Computed values

ordered Hg₀.₅Zn₀.₅S [P3m1], under uniaxial strain of -1.5% in the [112̄0] direction
functional: Stillinger-Weber (force field)
strain energy: 1.327 meV/atom
applied uniaxial stress (σ > 0 for tension): -1.235 GPa